## AlB2-type titanium diboride, B-site Cl (Cl(B)), site fraction 1/16
DFT-LDA results
remark: doubtful: it includes the strain energy of another functional's geometry
substitution energy: 7.71 eV

## VTa4NbC6 in P3m1, vanadium-site Mn (Mn(V)), site fraction 1/4
AM05 results
remark: doubtful: it includes the strain energy of another functional's geometry
substitution energy: 2.05 eV

## Y5Si3 in P63/mcm, Sr substituting for Y (15-fold site), 1 in 20
DFT (PBEsol) results
substitution energy: 1.12 eV

## ordered Cd0.25Hg0.75Te in Amm2, Hg-site In (In(Hg)) (site 1 of 2), site fraction 1/12
hybrid DFT (HSE06) results
remark: doubtful: it includes the strain energy of another functional's geometry
substitution energy: 0.16 eV

## TiSiC2 in P3m1, Si-site Ga (Ga(Si)), site fraction 1/9
AM05 results
remark: doubtful: it includes the strain energy of another functional's geometry
substitution energy: 2.12 eV

## Sc5SbTe4 in I4/m, Te-site Se (Se(Te)), site fraction 1/12
PET-OMat-S (machine-learned potential) results
substitution energy: -0.99 eV

## Ti3NSe in Cmcm, Se-site Br (Br(Se)), site fraction 1/6
DFT-LDA results
remark: doubtful: it includes the strain energy of another functional's geometry
substitution energy: 1.69 eV

## LiRhF6 in R-3, Rh-site Fe (Fe(Rh)), site fraction 1/4
DFT (r2SCAN) results
remark: doubtful: two programs disagree under PBEsol
substitution energy: -2.16 eV